DFT results

DFT-r2SCAN gives oxygen vacancy in amorphous mixed In–Sn oxide, metal ratio In:Sn = 5:1 (Fermi level at the conduction band edge, relative to ½O2) (remark: a learned potential made the glass; not checked against measurements) a standard deviation of the defect formation energy across sites (q = +2) of 0.66 eV.
DD-PBE0 predicts that oxygen vacancy in amorphous mixed In–Sn oxide, metal ratio In:Sn = 1:1 (Fermi level at the conduction band edge, relative to ½O2) (remark: a learned potential made the glass; not checked against measurements; some of its traps are shallow in r2SCAN, and may ionise in a larger cell) has a standard deviation of the defect formation energy across sites (q = 0) of 0.55 eV.
DFT-HSE06 gives oxygen vacancy in amorphous indium–gallium–tin oxide (In:Ga:Sn atomic ratio 4:1:1) (Fermi level at the conduction band edge, relative to ½O2) (remark: a learned potential made the glass; not checked against measurements; some of its traps are shallow in r2SCAN, and may ionise in a larger cell) a standard deviation of the defect formation energy across sites (q = 0) of 0.47 eV.
HISS predicts that interstitial hydrogen in amorphous indium gallium tin oxide (In:Ga:Sn = 1:1:1) (Fermi level at the conduction band edge, relative to ½H2) (remark: a learned potential made the glass; not checked against measurements) has a standard deviation of the defect formation energy across sites (q = +1) of 0.36 eV and a σ(E_form) over sites (q = -1, hydride only at q = -1) of 0.36 eV.
HSE06 (relaxed in HSE06) gives interstitial hydrogen in amorphous indium gallium zinc oxide (In:Ga:Zn = 10:1:1) (Fermi level at the conduction band edge, relative to ½H2) (remark: a learned potential made the glass; not checked against measurements) a σ(E_form) over sites (q = -1, hydride only at q = -1) of 0.43 eV.
DFT-HSE06 gives interstitial hydrogen in amorphous indium gallium zinc oxide (In:Ga:Zn = 4:1:1) (Fermi level at the conduction band edge, relative to ½H2) (remark: a learned potential made the glass; not checked against measurements) a standard deviation of the defect formation energy across sites (q = +1) of 0.23 eV.
DD-PBE0 predicts that an O vacancy in amorphous In-W-Zn oxide (In:W:Zn = 3:1:2) (Fermi level at the conduction band minimum, against ½O2) (remark: a learned potential made the glass; not checked against measurements; single trapped electrons weren't searched, and may be lower in hybrids) has a standard deviation of the defect formation energy across sites (q = +2) of 0.50 eV.
HISS gives amorphous indium tungsten oxide (In:W = 5:1 in atomic ratio) with interstitial hydrogen (Fermi level at the conduction band edge, relative to ½H2) (remark: a learned potential made the glass; not checked against measurements; single trapped electrons weren't searched, and may be lower in hybrids) a standard deviation of the defect formation energy across sites (q = +1) of 0.28 eV, a standard deviation of the defect formation energy across sites (q = -1) of 0.38 eV and a σ(E_form) over sites (q = -1, hydride only at q = -1) of 0.33 eV.
DFT-r2SCAN predicts that an O vacancy in amorphous Ga-Sn oxide (Ga:Sn = 1:1) (Fermi level at the conduction band minimum, against ½O2) (remark: a learned potential made the glass; not checked against measurements) has a standard deviation of the defect formation energy across sites (q = +2) of 0.82 eV.
HSE06 (relaxed in HSE06) gives F_O in amorphous In-Zn oxide (In:Zn = 1:1) (EF = EC, with ½F2 and ½O2 as reference states) (remark: a learned potential made the glass; not checked against measurements; some sites trap no further electrons) a standard deviation of the defect formation energy across sites (q = +1) of 0.30 eV.
HSE06 (relaxed in HSE06) gives oxygen vacancy in amorphous indium–tin–zinc oxide (In:Sn:Zn atomic ratio 4:1:1) (Fermi level at the conduction band edge, relative to ½O2) (remark: a learned potential made the glass; not checked against measurements) a standard deviation of the defect formation energy across sites (q = +2) of 0.62 eV.
DFT-HSE06 predicts that interstitial H in amorphous In-Al-Zn oxide (In:Al:Zn = 3:1:2) (Fermi level at the conduction band minimum, against ½H2) (remark: a learned potential made the glass; not checked against measurements; some of its traps are shallow in r2SCAN, and may ionise in a larger cell) has a standard deviation of the defect formation energy across sites (q = -1) of 0.32 eV.
DD-PBE0 predicts that N_O in amorphous In-Ga oxide (In:Ga = 1:5) (EF = EC, with ½N2 and ½O2 as reference states) (remark: a learned potential made the glass; not checked against measurements, and a related check on crystals missed) has a standard deviation of the defect formation energy across sites (q = +1) of 0.59 eV and a standard deviation of the defect formation energy across sites (q = -1) of 0.43 eV.
DFT-HSE06 predicts that V_OH defect (one H inside an O vacancy) in a-In-Si-Zn-O with In:Si:Zn = 3:1:2 (EF = EC, with ½O2 and ½H2 as reference states) (remark: a learned potential made the glass; not checked against measurements) has a standard deviation of the defect formation energy across sites (q = +1) of 0.33 eV.
DFT-r2SCAN gives one H sitting in an O vacancy of amorphous In-Nb oxide having In:Nb = 5:1 (EF = EC, with ½O2 and ½H2 as reference states) (remark: a learned potential made the glass; not checked against measurements; single trapped electrons weren't searched, and may be lower in hybrids; some of its traps are shallow in r2SCAN, and may ionise in a larger cell) a standard deviation of the defect formation energy across sites (q = -1) of 0.36 eV.
HSE06 (relaxed in HSE06) gives interstitial hydrogen in amorphous SnO2 (Fermi level at the conduction band edge, relative to ½H2) (remark: a learned potential made the glass; not checked against measurements; some of its traps are shallow in r2SCAN, and may ionise in a larger cell) a standard deviation of the defect formation energy across sites (q = -1) of 0.43 eV.